Crystal & Space group & Case & Theory & Remark & Result \\
\hline
tetragonal Co$_{2}$Rh & P4/nmm & - & PET-OMat-S (machine-learned potential) & - & mean atomic volume 12.0 Å³/atom \\
In$_{3}$Ti$_{4}$ & - & film with its surfaces parallel to the (0001) planes, approximately 12 Å in thickness, {0001}-oriented with respect to the parent hexagonal axes & HISS & - & calculated bandgap 0.00 eV \\
tetragonal NbNiSi$_{2}$ & P4/nmm & (100) facet, 5.3 Å thick & DFT-PBEsol & - & work function 4.67 eV \\
tetragonal ordered Mg$_{0.5}$Cd$_{0.5}$Se & P$\bar{4}$m2 & - & DFT-HSE06 & - & calculated bandgap 2.43 eV \\
monoclinic BiFeO$_{6}$Pb$_{2}$ & C2/m & (010) facet, 8.5 Å thick & r2SCAN+rVV10 & not the ground state & E$_{vac}$ − E$_{CBM}$ 4.89 eV \\
orthorhombic CdCsKPb & Ama2 & Ga at the Pb position, sublattice concentration 1/8 & DFT-r2SCAN & - & a 6.824 angstrom; b-axis length 8.859 angstrom; cell parameter along the c axis 11.47 angstrom; avg. dopant–NN distance (2 neighbors) 2.668 angstrom; relative change in volume per atom -1.067 % \\
hexagonal CrGeZr & P$\bar{6}$2m & - & DFT-HSE06 & - & average DOS within approximately ±0.2 eV of the Fermi level 0.336 states/eV per atom; spin polarization around the Fermi energy -29.46 %; maximum spin magnetic moment on a single atom 2.932 μ_B \\
Pd6Ag5Bi & Cmmm & - & DFT-PBEsol & - & heat of formation -0.11 eV per atom \\
SrPt2B & P3212 & Cl substituting for B, 1 in 9 & PET-OMAD-S (machine-learned potential) & - & substitutional energy 0.88 eV \\
NiGe & P4/nmm & Pt substituting for Ni, 1 in 16 & DFT-r2SCAN & - & average DOS within approximately ±0.4 eV of the Fermi level 0.317 states/eV per atom \\
tetragonal B$_{2}$Ti$_{3}$ & P4/mbm & neutral vacancy on the B sublattice, supercell size: 30 atoms, chemical potential limit: B-rich & AM05 & doubtful: it includes the strain energy of another functional's geometry & E$_{form}$ 2.90 eV \\
hexagonal Au$_{5}$Y$_{3}$ & P$\bar{6}$2m & - & DFT-HSE06 & - & average DOS within approximately ±0.2 eV of the Fermi level 0.420 states/eV per atom \\
cubic FeGaRhZr & F$\bar{4}$3m & (110) facet, 8.6 Å thick & DFT-r2SCAN & - & work function 4.24 eV \\
tetragonal ordered BaHf$_{0.5}$Zr$_{0.5}$S$_{3}$ & P4mm & - & DFT-r2SCAN & - & mean atomic volume 25.2 Å³/atom \\
tetragonal Hf$_{8}$Sn & I4/mmm & (101) facet, 7.8 Å thick & DFT-r2SCAN & - & work function 3.53 eV \\
ScFe2Pt9 & P4/mmm & Co substituting for Pt (site 4 of 4), 11.1% Co & DFT-r2SCAN & not the ground state & average DOS within approximately ±0.4 eV of the Fermi level 0.548 states/eV per atom; spin polarization around the Fermi energy -10.26 %; net spin magnetic moment per cell 11.37 μ_B; maximum spin magnetic moment on a single atom 3.621 μ_B \\